Computed values

Formula; Symmetry; Functional; Volume per atom [Å3/atom]
SnV3Ge4; P-43m; MACE-MPA-0 (machine-learned potential); 24
CoCuAl2; P4/mmm; PET-OMat-S (machine-learned potential); 12